Computed values

According to DFT-r2SCAN, Co-doped Σ7 (0001) twist grain boundary in hcp Ru (most stable site, solute coverage of 1 atom per 1.33 nm²) has a minimum Co-Ru distance from the solute of 2.45 Å, a net atomic charge of the Co solute (Bader) of 0.22 e, a Hirshfeld magnetic moment on the Co solute atom of 1.78 μB and a V_Voronoi of the Co solute of 13.9 Å^3.